Calculated properties

Compound & Space group & System & Functional & Remark & Work function Φ [eV] \\
\hline
4H(b)-TaSe2 & - & sheet, 2-layer-thick film & r²SCAN+D3(BJ) & doubtful & 5.6 \\
ReMoS4 & Cm & sheet, 2-layer-thick film & vdW-DF-cx & - & 4.5 \\
TiHfSi4 & Amm2 & (010)-oriented surface, film thickness 5.4 Å & r2SCAN meta-GGA & - & 4.6 \\
MoTiTe4 & - & sheet & DFT (PBEsol) & doubtful & 5.0 \\
WTa & - & (010) film, ~9 Å thick ({110} of the parent cubic lattice), outermost Ta replaced by Nb & DFT (PBE) & - & 4.6 \\
HfZrN2 & P4/mmm & (110)-oriented surface, film thickness 11.3 Å & DFT (PBEsol) & - & 2.4 \\
VHfN2 & P-6m2 & (11-20)-oriented surface, film thickness 8.8 Å & vdW-DF-cx & - & 4.0 \\
PbMg & Pmma & (100)-oriented surface, film thickness 16.0 Å & r²SCAN+rVV10 & - & 3.8 \\